compound, space group, system, method, result
PaVO5, "Pnma, no. 62", F_O, the study of a defect in HSE06 (on r2SCAN's structures), "HSE06 dopant donor ionization energy EC − ED 1.21 eV; HSE06 ionization energy of the deepest defect level, measured from the nearer band edge 1.21 eV"
Ca15Ag16Zn(PO4)16, "P1, no. 1", -, r2SCAN meta-GGA, V/N 12.3 Å^3/atom
ordered Mg5.75Zn0.25SbAsN2, "Amm2, no. 38", -, HSE06 hybrid DFT, theoretical VBM–CBM gap 1.58 eV
Mg8SbP3N12, "Cm, no. 8", "(010) slab, atoms: as cut", r2SCAN+rVV10, semilocal ionization energy 3.51 eV; χ (semilocal DFT) 0.49 eV
Sr6MgFe2WO14, C2, -, r2SCAN+U, density 5.73 g/cm³; formation energy with respect to competing phases 25 meV per atom
RaGe, "P212121, no. 19", -, HSE06 hybrid DFT, theoretical minimum vertical gap between the valence and conduction bands 0.21 eV
MgSnF6, R-3, -, rev-vdW-DF2, density 3.95 g/cm³; formation energy with respect to competing phases -88 meV per atom
Y3Pd15Bi2, "P4/mmm, no. 123", -, r2SCAN meta-GGA, V/N 17.2 Å^3/atom
ordered Rb0.5Li0.5MnAs, "P4/nmm, no. 129", -, r2SCAN meta-GGA, elastic shear modulus 22 GPa; elastic modulus 53 GPa
ScCu4Zn, "F-43m, no. 216", -, r2SCAN meta-GGA, elastic shear modulus 57 GPa; elastic modulus 150 GPa
Sc4SiS2, "Cmcm, no. 63", (130) slab, r2SCAN meta-GGA, vacuum work function 3.43 eV
In8Te12S3, "C2/c, no. 15", "V_In (q = 0), in the indium-rich limit", r2SCAN+rVV10, energy of formation 2.59 eV
MgInGaTe4, "I-4, no. 82", Sb_Te, "the study of a defect (r2SCAN+rVV10, against HSE06's band edges)", "E_form (mid-gap Fermi level, growth conditions favoring the defect) 0.96 eV"
Mg5Cr7O16, "Cmm2, no. 35", -, r2SCAN meta-GGA, formation energy -2.64 eV/atom
Ba5Sc2Nb14O23F2, I4/mmm, -, DFT (PBEsol), bulk modulus B0 168 GPa
Li3Zr4O2, "P-3m1, no. 164", -, r2SCAN meta-GGA, formation energy -1.23 eV/atom